Calculated properties

K3NaTe2 (space group P-4m2) by LDA -> electron effective mass m* 0.26 m_0
CsRbTeSe4 (space group Cm) by PBEsol -> electron effective mass m* 0.40 m_0
Rb2AgInBr3Cl3 (space group Fmm2) by PBEsol -> electron effective mass m* 0.20 m_0
HfSnSi2O8 (space group Fmm2) by PBEsol -> electron effective mass m* 1.12 m_0
Al3InGa2As6 (space group P1) by PBEsol+D3(BJ) -> electron effective mass m* 0.07 m_0
HfZrS2Se2 (space group Cm) by PBE+D3(BJ) (remark: doubtful) -> electron effective mass m* 0.50 m_0
B12GeC2 (space group Cm) by PBEsol -> electron effective mass m* 0.43 m_0
akimotoite (MgSiO3) by r²SCAN+rVV10 -> electron effective mass m* 0.40 m_0